Simulation summary

Ba₃Bi₃O₁₂Ta (R3̄m)
functional: r2SCAN
density: 7.69 g cm⁻³
energy relative to competing phases: 64 meV/atom
cohesive energy: 5.02 eV per atom
Fermi-level density of states: 0.16 per eV per atom